Simulation summary

Formula, Space group, System, Theory, Remark, Result
hexagonal boron nitride, -, "silicon incorporated on the boron sublattice next to oxygen incorporated on the nitrogen sublattice, at the measured lattice, charge 0, atom: B with 2 N at 1.42 to 1.44 Å and 1 O at 1.44 Å, 1.4 Å from the defect", HSE06 ΔSCF on r2SCAN geometries, "such values missed their lab check, which had only other elements", ΔBE(B 1s) vs. defect-free bulk 1.41 eV
4H-silicon carbide, P63mc, "chlorine incorporated on the carbon sublattice next to boron incorporated on the carbon sublattice, 4H polytype, charge -2, on the C site with 4 Si at 1.88 to 1.90 Å and the C site with 4 Si at 1.89 Å, atom: B with 4 Si at 1.86 to 1.92 Å, part of the defect", HSE06 ΔSCF on r2SCAN geometries, "such values missed their lab check, which had only other elements", B 1s BE shift referenced to the boron-on-silicon defect with charge -1 -3.84 eV
cubic boron arsenide, F-43m, "carbon incorporated on the arsenic sublattice next to an arsenic antisite on the boron site, charge -1, atom: B with 1 C at 1.63 Å and 3 As at 2.07 to 2.19 Å, 1.6 Å from the defect", HSE06 ΔSCF on r2SCAN geometries, "such values missed their lab check, which had only other elements; one k-point can split like atoms by about 0.3 eV", ΔBE(B 1s) vs. defect-free bulk -0.26 eV
wurtzite gallium nitride, P63mc, "calcium incorporated on the gallium sublattice next to boron incorporated on the gallium sublattice, charge -1, atom: B with 3 N at 1.46 to 1.56 Å, part of the defect", r2SCAN ΔSCF, "such values missed their lab check, which had only other elements", B 1s BE shift referenced to the boron-on-gallium defect with charge 0 -0.74 eV; B 1s initial-state CLS vs. B_Ga (q = 0) -0.83 eV; core-hole screening contribution to the B 1s binding-energy shift with respect to substitutional B_Ga with charge 0 0.09 eV
bare (0001) face of beta-Si3N4, -, "B atom (bonded to 4 H and B; 1.8 Å above the adsorbate-free surface's top heavy atom) of intact adsorbed B2H6, coverage 0.67 × 10¹⁴ cm⁻²", HSE06 ΔSCF on r2SCAN+rVV10 geometries, "not checked against measurements; the surface is metastable, as it has a lower form; at best metastable, as a reacted form is lower", B 1s binding energy minus that of B bonded to 4 H and B in gaseous B2H6 0.19 eV
pristine Ta(110), -, "B atom (in BCl; bonded to Cl, and to 4 Ta of the surface) of reacted BCl3 (split into BCl (on Ta) and 2 × Cl (on Ta)), coverage 0.81 × 10¹⁴ cm⁻²", RPBE ΔSCF on r2SCAN+rVV10 geometries, not checked against measurements; other products may be lower, XPS chemical shift of B 1s vs. B bonded to 3 Cl in BCl3(g) (adsorbate-free surface work function added) -6.87 eV
HfSiO4 (hafnium silicate), I41/amd, "phosphorus incorporated on the silicon sublattice next to boron incorporated on the silicon sublattice, charge 0, atom: B with 4 O at 1.50 to 1.51 Å, part of the defect", r2SCAN ΔSCF, "such values missed their lab check, which had only other elements", B 1s BE shift referenced to the boron-on-silicon defect with charge -1 0.29 eV; B 1s initial-state CLS vs. B_Si (q = -1) 0.29 eV; core-hole screening contribution to the B 1s binding-energy shift with respect to substitutional B_Si with charge -1 0.00 eV
clean α-Al2O3(0001) surface, -, "B atom (in BCl2; bonded to 2 Cl, and to O of the surface) of the adsorbed product of the step BCl3 → BCl2* + Cl*, coverage 0.73 × 10¹⁴ cm⁻²", r2SCAN ΔSCF on r2SCAN+rVV10 geometries, "not checked against measurements; the product may have lower forms; less sure, as electrons probably drifted into a level that the hole pulls down", B 1s chemical shift referenced to the boron atom bonded to 3 Cl in the free BCl3 molecule -0.28 eV; final-state effect on the B 1s core-electron binding energy shift from B bonded to 3 Cl in gaseous BCl3 -0.96 eV
w-aluminum nitride, -, "silicon incorporated on the aluminum sublattice next to boron incorporated on the aluminum sublattice, charge -1, atom: B with 3 N at 1.66 to 1.68 Å and 2 Al at 2.19 to 2.21 Å, part of the defect", HSE06 ΔSCF on r2SCAN geometries, "such values missed their lab check, which had only other elements", B 1s BE shift referenced to the boron-on-aluminum defect with charge 0 -3.25 eV